Simulation summary

PBE0@PBE gives the (11-20) surface of TlAlPAs [P3m1] (6.2 Å film) a VBM depth below vacuum of 6.1 eV.

r2SCAN predicts that an Al-on-Nb substitution (Al_Nb) in trigonal NbSnS4 [P3m1] (1/4 substitution) (remark: doubtful: it includes the strain energy of another functional's geometry) has a substitution energy E_sub of 0.4 eV.

PBEsol gives a neutral Ti vacancy defect (Vac_Ti) in ilmenite TiNiO3 (cell size N_atoms = 40) (remark: not the ground state) an average nearest-neighbor outward relaxation at the defect site of 0.184 Å and a max. displacement of host atoms of 0.247 Å.

r2SCAN+D3(BJ) predicts that a neutral Si vacancy defect (Vac_Si) (site 3 of 4) in monoclinic SnSi4C3Ge2 [Cm] (30-atom simulation cell, with respect to the elemental phases) (remark: doubtful: it includes the strain energy of another functional's geometry) has an E_form of 4.7 eV.